Simulation summary

compound & space group & system & functional & remark & result \\
\hline
bilayer of a-Al2O3 on top of a-SiO2 & - & Si atom (bonded to 4 O at 1.59 to 1.83 Å; 2.3 Å from the defect's centre; 2.2 Å into the amorphous SiO2 from the interface) at an O vacancy (charge +2; 3.1 Å into the amorphous SiO2 from the interface) in a stack & HSE06 & one small model of the interface; atoms move off their sites & net charge on Si from ground-state IAO population analysis 1.82 e \\
amorphous In-Zn oxide (In:Zn = 2:1) & - & O atom (bonded to 3 In and 1 Zn; 3.87 Å from the defect) at interstitial H (charge -1; as a hydroxyl; nearest metals In at 2.4 Å, In at 2.7 Å, In at 2.7 Å, In at 2.8 Å and Zn at 2.8 Å) & LAK on r2SCAN geometries & such values missed their lab check; a learned potential made the glass; the structure isn't a minimum in HSE06; it may ionize in a larger cell; metals trap two of the electrons, and in HSE06 such forms are almost never as stable as charge +1; the sign means little, as η is near 1 & ¹⁷O NMR quadrupolar coupling parameter C_Q 0.76 MHz \\
non-crystalline SrTiO3 & - & reaction Ti-O + H2 → Ti-H + H-O of one molecule with one Ti-O bond, attack on Ti in one TiO5 unit, breaking a representative 1.74 Å bond to O with 1 Ti and 3 Sr neighbors at 111°, 127° and 142° to that bond & r2SCAN+rVV10 & a learned potential made the glass; reducing the cations instead may be far more favourable; the attacked bond doesn't fully break & calculated E_LUMO − E_HOMO at Γ for the TS cell 2.98 eV; calculated product-state energy gap of the cell at the Gamma point 3.26 eV \\
niobium(III) nitride & No. 187 & vacancy-mediated platinum diffusion, on the N sublattice, in a pair with one N vacancy & RPBE on r2SCAN geometries & not checked against measurements; activation energies built on it missed their lab check & barrier to migration parallel to the (001) plane 3.34 eV; upper-bound activation energy for migration in three dimensions 3.76 eV; energy of the highest solute–vacancy exchange transition state above the lowest-energy solute–vacancy pair 1.12 eV \\
monoclinic zirconium(IV) oxide & No. 14 & F_{O}-Mg_{Zr} pair, -1 charge state, on the oxygen site with 3 zirconium neighbors between 2.05 and 2.16 Å & r2SCAN & - & O QTAIM charge (single atom, 3.2 Å from the defect centre, lower-valued of 2 site types there) -1.37 e; Bader charge on a single O atom at 3.2 Å from the defect centre, the higher of 2 distinct values there -1.30 e; net Bader charge of one oxygen atom located 3.3 Å from the centre of the defect -1.36 e; net Bader charge of one zirconium atom located 3.4 Å from the centre of the defect 2.64 e; net Bader charge of one oxygen atom located 3.5 Å from the centre of the defect -1.36 e; average partial charge from Bader analysis of 2 oxygen atoms 3.6 Å away from the defect center -1.31 e \\
[Y(C6H4O2)2(H2O)4]− in water & - & square antiprismatic, singlet, ligand bound by 4 phenolic O; ligand, in any protonation state: catecholate & ωB97M-V/SMD//B3LYP-D4 with no outer waters & - & energy of the highest occupied molecular orbital -6.995 eV; ε_LUMO (orbital may be diffuse) 0.650 eV; continuum solvation free energy ΔG_solv -334.1 kJ/mol; μ (center-of-mass origin) 13.06 D \\
gaseous SiCl(NMe2)3 & - & name: chlorotris(dimethylamino)silane & binary-encounter-Bethe (BEB) theory on G0W0 levels//ωB97X-D3(BJ) & not checked against measurements & electron-impact TICS at 10 eV 0.580 Å²; electron-impact TICS at 12 eV 1.66 Å²; electron-impact TICS at 15 eV 4.67 Å²; electron-impact TICS at 20 eV 11.8 Å²; electron-impact TICS at 30 eV 22.2 Å²; electron-impact TICS at 50 eV 30.6 Å² \\
Si4O6 cage with one Si(OH)-O corner and H on the rest + H3PO4 (aq), Si-O bond cleavage (model of SiO2) & - & extra explicit waters: 3, etchant: 1 M, mechanism: associative & PBE0-D3(BJ)/SMD//B3LYP-D4 & this method missed its lab check; the change with temperature is unreliable & log10 of the per-bond transition state theory rate in s⁻¹ at 80 °C in 1 M etchant 3.9; log10 of the per-bond transition state theory rate in s⁻¹ at 160 °C in 1 M etchant 3.5 \\